Simulation summary

## BaAgAuSiSe4 (C2)
DD-r²SCANH results
calculated energy band gap: 1.79 eV

## CaZrN$_{2}$ (R$\bar{3}$m, rhombohedral)
WC results
calculated energy band gap: 0.41 eV

## AlBP$_{2}$ (Pmn2$_{1}$, orthorhombic), uniaxially strained by +0.75% along [100]
HSE06 hybrid DFT results
calculated energy band gap: 1.39 eV

## Cs2ZnF4 (I4/mmm)
HSE06 hybrid DFT results
calculated energy band gap: 6.89 eV

## LiPd$_{2}$Sn (Fm$\bar{3}$m, cubic), in the unit cell of ZrPd$_{2}$Sn
DFT-LDA results
calculated energy band gap: 0.00 eV

## MgTlInCl$_{4}$ (Cm, monoclinic)
HSE06 hybrid DFT results
calculated energy band gap: 3.53 eV

## C40 CrSi2 (P6222)
HSE06 hybrid DFT results
calculated energy band gap: 1.23 eV
measured: band gap 0.3 eV (300 K)

## stannite Cu2ZnGeS4 (I-42m)
r2SCAN meta-GGA results
calculated energy band gap: 0.78 eV
measured: band gap 2.25 eV (stannite, 300 K, direct)

## NaNb$_{3}$O$_{8}$ (C2/c, monoclinic)
HSE06 hybrid DFT results
calculated energy band gap: 4.47 eV

## B1 NaCl
HSE06 hybrid DFT results
calculated energy band gap: 6.55 eV
measured: band gap 8.5 eV (rock-salt, approximate)

## Be$_{2}$CuInS$_{4}$ (I$\bar{4}$2m, tetragonal)
r²SCAN+D4 results
calculated energy band gap: 2.11 eV

## MnGa$_{2}$S$_{2}$Se$_{2}$ (P1, triclinic)
M08-HX results
calculated energy band gap: 5.30 eV

## MgCdHg4Te6 (P3m1)
HSEsol results
calculated energy band gap: 0.31 eV

## Y$_{2}$PtZn (Amm2, orthorhombic)
DFT (PBEsol) results
calculated energy band gap: 0.00 eV

## CdHg$_{2}$Se$_{3}$ (Cmc2$_{1}$, orthorhombic)
HSE06 hybrid DFT results
calculated energy band gap: 0.45 eV

## B2 NiMn (Pm$\bar{3}$m, cubic), ε = +4.5% along [111], all other strain components zero
HSE06 hybrid DFT results
calculated energy band gap: 0.00 eV
measured: unstrained NiMn (L1_0, P4/mmm): band gap 0 eV (a metal, no gap)

## ordered In$_{0.25}$Ga$_{0.75}$P (R3m, rhombohedral)
TPSS results
calculated energy band gap: 1.18 eV

## BaBO3 (P1)
DD-PBE0+SOC results
calculated energy band gap: 7.16 eV

## WMoPt2 (P4/mmm)
PBEsol+DMFT results
calculated energy band gap: 0.00 eV

## ZrSi$_{2}$C$_{3}$ (Imm2, orthorhombic)
DFT-LDA results
calculated energy band gap: 0.34 eV

## Fr$_{2}$CsH$_{3}$ (I4/mmm, tetragonal), in the unit cell of Fr$_{2}$RbH$_{3}$
HSE06 hybrid DFT results
calculated energy band gap: 2.87 eV

## Mg$_{3}$ZnGe$_{2}$O$_{8}$ (P$\bar{3}$m1, trigonal), in the unit cell of Mg$_{3}$ZnSi$_{2}$O$_{8}$
DSH results
calculated energy band gap: 7.05 eV

## InCdGaF$_{6}$ (P312, trigonal), +1.2% (0001) biaxial strain
evGW0@r²SCAN results
calculated energy band gap: 5.69 eV

## K$_{2}$CaSn$_{2}$S$_{4}$ (C2/m, monoclinic)
HSE06 hybrid DFT results
calculated energy band gap: 1.62 eV